r2SCAN run on Pd13Sn2 (P-1), neutral Pd-on-Sn antisite, 30-atom cell, Pd-rich finished: defect formation energy = -0.02 eV
r2SCAN run on Zr8SnSi3Ge4 (Cm) finished: energy of formation = -0.85 eV per atom
optPBE-vdW run on Ru5Ir6Co (Immm) (remark: doubtful: it includes the strain energy of another functional's geometry) finished: energy of formation = 0.00 eV per atom
PBEsol run on hexagonal Mn₄NiAuN₂ (P6̄m2), (112̄0) surface plane, 5.6 Å film finished: density of states within about 0.2 eV of the Fermi level = 0.827 states/eV per atom, spin polarisation near the Fermi level = -22.10 %, largest spin moment on one atom = 2.707 μB
r2SCAN run on PdTe5 (P2/m), (100) surface, 15.3 Å film finished: mean distance to the nearest neighbour = 2.761 Å, distance between the film's outermost nuclei = 13.65 Å, shortest distance between two atoms = 2.669 Å
PBEsol+D3(BJ) run on InAl5N5As (P3m1) finished: density of states within about 0.4 eV of the Fermi level = 0.116 states/eV per atom
r2SCAN run on La2NTe (P4/nmm) finished: computed band gap = 0.00 eV
EV93 run on ScSbS3 (C2/m) finished: mean electron mass = 0.80 electron masses